Ca6Rh5O15 [R32] | r2SCAN meta-GGA | net magnetization 0.00 μ_B/atom